DFT results

DFT-PBEsol gives Nb$_{2}$SSe$_{2}$ (space group P2$_{1}$/m, no. 11) a minimum eigenvalue of the electron-phonon resistivity tensor ρ$_{e}$-ph at room temperature of 148.15 μΩ-cm, a ratio of the resistivity along the least conductive direction to that along the most conductive of 6.52, a phonon contribution to the electrical resistivity at 77 K (Ziman formula) of 47.91 μΩ-cm, a temperature coefficient of the phonon-limited resistivity at room temperature of 0.350 % per K, a Drude scattering time τ at room temperature of 4.7 fs and a plasma frequency (PBEsol) of 2.08 eV.
DFT-r2SCAN predicts that Dy$_{3}$La$_{2}$Pt$_{4}$ (space group P2$_{1}$/c, no. 14) has a minimum eigenvalue of the electron-phonon resistivity tensor ρ$_{e}$-ph at room temperature of 119.62 μΩ-cm.
DFT-PBEsol predicts that Ti10Ga3As3 (space group P-62m) has a minimum eigenvalue of the electron-phonon resistivity tensor ρ$_{e}$-ph at room temperature of 41.75 μΩ-cm, a ratio of the resistivity along the least conductive direction to that along the most conductive of 2.39, a phonon contribution to the electrical resistivity at 77 K (Ziman formula) of 8.69 μΩ-cm, a temperature coefficient of the phonon-limited resistivity at room temperature of 0.378 % per K, a Drude scattering time τ at room temperature of 15.5 fs and a plasma frequency (PBEsol) of 2.15 eV.
DFT-r2SCAN predicts that CuMg$_{2}$Sc (space group I4/mmm, no. 139) (spin-orbit: if heavy) has a minimum eigenvalue of the electron-phonon resistivity tensor ρ$_{e}$-ph at room temperature of 19.51 μΩ-cm, a ratio of the resistivity along the least conductive direction to that along the most conductive of 1.03, a phonon-limited resistivity at 77 K from the Ziman formula (r2SCAN, including any spin-orbit correction) of 3.37 μΩ-cm, a phonon-limited TCR at room temperature (r2SCAN, including any SOC correction) of 0.360 % per K, a τ$_{Drude}$ (300 K, r2SCAN, SOC-corrected where applicable) of 11.1 fs and a plasma energy ħω_p calculated with r2SCAN, including any SOC shift of 4.74 eV.
DFT-r2SCAN predicts that La$_{2}$O$_{3}$Y (space group P$\bar{3}$m1, no. 164) has a minimum eigenvalue of the electron-phonon resistivity tensor ρ$_{e}$-ph at room temperature of 48.75 μΩ-cm.
DFT-r2SCAN predicts that InNZr$_{2}$ MAX phase has a minimum eigenvalue of the electron-phonon resistivity tensor ρ$_{e}$-ph at room temperature of 30.47 μΩ-cm.